Simulation summary

With PBEsol ΔSCF on r2SCAN geometries, we obtain for a Pt substitutional on Al in AlN (aluminum nitride) (charge -3, atom: Al with 4 N at 1.88 to 1.99 Å and 1 Pt at 2.45 Å, 2.4 Å from the defect) (remark: such values missed their lab check, which had only other elements) an Al 2p BE shift vs. pristine crystal of -1.71 eV.
With r2SCAN ΔSCF on HSE06 geometries, we obtain for an Al atom (bonded to 4 O at 1.73 to 1.78 Å; 4.8 Å from the defect's centre; 0.9 Å into the amorphous Al2O3 from the interface) at interstitial H (charge -1; 0.5 Å into the amorphous Al2O3 from the interface) in a stack of amorphous Al2O3 on amorphous SiO2 (remark: atoms' shifts narrowly missed their lab check; one small model of the interface; includes a wider rearrangement of the stack; the frozen core made Al's shifts 12% off in test molecules; not converged with the cell's size) a core-level shift (CLS) of Al 2p from its mean binding energy inside the pristine (defect-free) amorphous Al₂O₃ of -0.74 eV.